AsBiHf4P2 (space group P-6m2, No. 187), Y substituting for Hf (3-fold site), 1 of 16 replaced; DFT-PBEsol; substitution energy: -0.45 eV
C2Nb2Ti (space group C2/c, No. 15); HISS; density of states within about 0.4 eV of the Fermi level: 0.374 states/eV per atom
(010) Ge2PdPt3 surface (space group Pmc21, No. 26), thickness t = 15.2 Å; optB88-vdW; calculated band gap: 0.00 eV
FeNiZr4 (space group I422, No. 97), Li substituting for Ni, 1 of 4 replaced; hybrid DFT (HSE06); substitution energy: 2.32 eV